compound, case, functional, remark, result
Ta(110) with 7.3 F/nm² on the terrace, "etch step *TaF2 + *F → TaF3(g) (the Ta is an adatom, and takes F from the terrace), 1.23 nm² surface cell", rev-vdW-DF2//r2SCAN+rVV10, not checked against measurements, E_act 0.94 eV; reverse barrier from an intermediate 0.51 eV
α-quartz SiO2(10-10) with 7.6 vicinal silanols per nm², "etch step (*O)2Si(OH)2 + H2O(g) + H2O(g) → (*O)Si(OH)3 + *OH + H2O(g) (H2O breaking the Si-O back bond, with a second H2O as the proton's relay; once the site has reacted with 1 H2O), 1.31 nm² cell", HSE06-D3(BJ)//r2SCAN+rVV10, r2SCAN+rVV10 missed its lab check on barriers; a higher saddle may lie on the way, E_act (adsorbed reactants → TS) 1.83 eV; ΔE‡ measured from the separated reactants 0.50 eV; reverse activation energy relative to the adsorbed products 0.65 eV
bare monoclinic HfO2(-111), "reaction NH3 → NH2* + H* (dissociative adsorption), 1.31 nm² cell", HSE06-D3(BJ)//r2SCAN+rVV10, r2SCAN+rVV10 missed its lab check on barriers, E_act (adsorbed reactants → TS) 0.67 eV; E(TS) − E(separated reactants) -0.73 eV; reverse activation energy 0.04 eV
Ge(110) surface with all other surface sites capped by H, "reaction SnCl3* + H* → SnCl2* + HCl(g) (elimination from an adsorbed fragment; the group's Cl leaves with the other site's H) at two bonded surface atoms (Ge-SnCl3 and Ge-H), 1.36 nm² surface cell", r2SCAN+rVV10, not checked against measurements; no saddle was found; the path's product lies well above the lowest, E_act 2.05 eV
"Si(100)-(2×1) slab fully H-capped at the dimers, one H per dimer atom", "etch step (*Si)2SiBr2 + Br(g) → (*Si)SiBr3 + *Si• (Br• breaking the Si-Si back bond; once the site has reacted with 1 HBr), 1.18 nm² surface cell", rev-vdW-DF2//r2SCAN+rVV10, r2SCAN+rVV10 missed its lab check on barriers; a barrierless path may exist; a structure isn't fully relaxed; its electronic state is in doubt; semilocal DFT tends to lower or remove radicals' barriers; the path was followed in a higher electronic state, "Ea from the initial state of the path 0.05 eV; reverse activation energy 0.10 eV; maximum energy climb along the reaction path, from any state to a later one 0.05 eV"
"Si0.5Ge0.5(100)-(2×1), with one H on each dimer atom", "etch step (*Si)GeF3 + HF(g) + H2O(g) → *SiH + GeF4(g) + H2O(g) (HF breaking the last Ge-Si back bond, with H2O as the proton's relay; once the site has reacted with 2 HF), at the Ge that starts bonded to F at 1.73, F at 1.75, F at 1.75 and Si at 2.39 Å, whose 2.39 Å bond breaks, 1.22 nm² cell", rev-vdW-DF2//r2SCAN+rVV10, r2SCAN+rVV10 missed its lab check on barriers; a lower path may exist; one random arrangement of the alloy, E_act (adsorbed reactants → TS) 2.28 eV; ΔE‡ measured from the separated reactants 1.31 eV
(0001) surface of β-Si3N4 terminated by OH (6.0 nm⁻²) and NH (6.0 nm⁻²), "etch step (*N)2(*NH)Si(OH) + H2O(g) + H2O(g) → (*N)2Si(OH)2···*NH2 + H2O(g) (H2O adding across the Si-N back bond (to *NH), with a second H2O as the proton's relay), 1.50 nm² surface cell", HSE06-D3(BJ)//r2SCAN+rVV10 with a ωB97M-V cluster correction, "r2SCAN+rVV10 missed its lab check on barriers; a higher saddle may lie on the way; the surface is metastable, as it has a lower form", E_act (adsorbed reactants → TS) 3.07 eV; ΔE‡ measured from the separated reactants 1.90 eV; reverse activation energy relative to the adsorbed products 1.36 eV
clean (111)B surface of InAs with 2×2 reconstruction, "reaction Si2H6(g) → SiH3* + SiH3* (dissociative adsorption) at two atoms of one trimer (bare As and bare As), 1.92 nm² surface cell", RPBE//r2SCAN+rVV10, r2SCAN+rVV10 missed its lab check on barriers, "barrier height referenced to the adsorbed state 1.52 eV; apparent barrier referenced to separated reactants 1.89 eV; reverse activation energy 1.54 eV; overall barrier height, largest energy difference between any state and a later, higher one 1.89 eV"
"hydroxylated α-Al2O3(0001), with 15.3 bridging OH per nm²", "reaction O-H* + (O)2Ta(NtBu)(NEt2)* → (O)3Ta(NtBu)* + HNEt2 (later ligand exchange; following O-H* + Ta(NtBu)(NEt2)3 → O-Ta(NtBu)(NEt2)2* + HNEt2 and then O-H* + O-Ta(NtBu)(NEt2)2* → (O)2Ta(NtBu)(NEt2)* + HNEt2; the grafted Ta is bonded to two O and one OH of the surface), 1.37 nm² supercell", rev-vdW-DF2//r2SCAN+rVV10, r2SCAN+rVV10 missed its lab check on barriers, "barrier height ΔE‡ 0.22 eV; reverse activation energy relative to the adsorbed products 0.68 eV; effective activation barrier E_eff (maximum height of any state above any preceding state, desorption included) 1.02 eV"
non-crystalline HfF4, "ligand transfer F* + SiCl3(CH3) → Cl* + SiFCl2(CH3), which hands Cl to a top Hf atom (originally bonded to 6 F), 1.39 nm² surface cell", ωB97M-V//r2SCAN+rVV10, r2SCAN+rVV10 missed its lab check on barriers; one site of one small amorphous model, "E(TS) − E(adsorbed state) 0.62 eV; energy of the TS referenced to the separated reactants -0.01 eV; reverse activation energy from the adsorbed products 0.94 eV; max_(i<j) (Ej − Ei) along the reaction path, including desorption 0.62 eV"